A Ga atom (bonded to O and 2 C, and to O of the surface) of intact adsorbed GaMe2(OiPr) on α-cristobalite SiO2(101) with 4.9 single silanols per nm² (coverage 0.61 per nm²) was studied in HSE06 ΔSCF on r2SCAN+rVV10 geometries (remark: its lab check passed, but had no case like this; its calibration, in a metal, may not carry over), where its Ga 2p3/2 core ionization energy (relative to the vacuum level of the surface with no adsorbate, calibrated using one experimental peak) equals 1123.09 eV.
A Ga atom (in Cl2Ga; bonded to 2 Cl, and to 2 O of the surface) of the adsorbed product of the step O-H* + GaCl3 → O-GaCl2* + HCl on hydroxylated wurtzite ZnO(0001) (5.6 bridging OH/nm²) (0.92 nm⁻² coverage) was studied in PBEsol ΔSCF on r2SCAN+rVV10 geometries (remark: its lab check passed, but had no case like this; the slab has an unscreened polarization field; the slab's own field lowers the top's lines by roughly 0.2 eV against the substrate's; its calibration, in a metal, may not carry over; the product may have lower forms), where its Ga 2p3/2 core ionization energy (relative to the vacuum level of the surface with no adsorbate, calibrated using one experimental peak) equals 1120.93 eV.
A surface Ga atom (bonded to 5 O, and to N of the adsorbate; 1.7 Å below the adsorbate-free surface's top heavy atom) beside the adsorbed product of the step O-H* + Ti(NMe2)4 → O-Ti(NMe2)3* + HNMe2 on hydroxyl-covered β-Ga₂O₃(010) slab with 5.8 terminal and 5.8 bridging OH per nm² of surface (0.73 nm⁻² coverage) was studied in PBEsol ΔSCF on r2SCAN+rVV10 geometries (remark: its lab check passed, but had no case like this; its calibration, in a metal, may not carry over; the product may have lower forms), where its Ga 2p3/2 core ionization energy (relative to the vacuum level of the surface with no adsorbate, calibrated using one experimental peak) equals 1121.84 eV.
Within HSE06 ΔSCF on r2SCAN+rVV10 geometries, a surface Ga atom (bonded to 3 O, and to N of the adsorbate; 1.1 Å below the adsorbate-free surface's top heavy atom) beside the adsorbed product of the step Hf(NMe2)3* → Hf(NMe2)2* + NMe2* (earlier: Hf(NMe2)4 dissociates at its bond to NMe2) on bare, unpassivated amorphous InGaZnO₄ (0.86 nm⁻² coverage) (remark: its lab check passed, but had no case like this; one small patch, and a learned potential made the glass; its calibration, in a metal, may not carry over; the product may have lower forms) is found to have a Ga 2p3/2 core ionization energy (relative to the vacuum level of the surface with no adsorbate, calibrated using one experimental peak) of 1123.15 eV.